crystal	symmetry	case	functional	remark	result
MgGaAlO4	Imma	neutral H interstitial, 28-atom cell, from the pure elements	SevenNet-l3i5 (machine-learned potential)	-	ΔE_f 2.63 eV
NbTaTiC₃	P3m1	-	r²SCAN	-	ΔE_f -0.86 eV atom⁻¹
magnesium metasilicate (112̄0) surface	R3c	4.8 Å film	GGA-PBEsol	-	γ_surf 1.25 J/m2
FeCrN₂	P3m1	-	RPBE	-	average DOS within approximately ±0.4 eV of the Fermi level 0.693 states/eV per atom; spin polarization around the Fermi energy 3.26 %; maximum site-projected spin moment 1.860 μB
lutetium trifluoride (112̄0) surface	P3̄m1	3.9 Å film	GGA-PBE	-	ionization potential 9.73 eV
InGa2Bi3	I-4m2	(100) surface, 4.6 Å film	GGA-PBE	-	γ_surf 0.24 J/m2
TiYSi	P4/nmm	neutral vacancy on the Si sublattice, 24-atom cell, from the pure elements	GGA-PBE	-	ΔE_f 3.23 eV
Co₆NbGe₆ (101̄1) surface	P6/mmm	3.7 Å film	PET-OMat-S (machine-learned potential)	-	γ_surf 1.31 J/m2
RuNiAl2	P4/mmm	-	GGA-PBEsol	-	cell volume per atom 12.5 Å3/atom
chromium silicon tritelluride	R3̄	-	rev-vdW-DF2	-	cell volume per atom 27.4 Å3/atom
ZrHfP₂Cl₂	Pm	2D sheet, 1 layer	HSE06@PBE	doubtful	ionization potential 7.02 eV
AlGaIn₂Sb₄	P1	neutral vacancy on the Al sublattice, 32-atom cell	r²SCAN	-	average outward breathing displacement of the defect's nearest neighbours -0.261 Å; maximum displacement of a host atom from its unrelaxed position 0.339 Å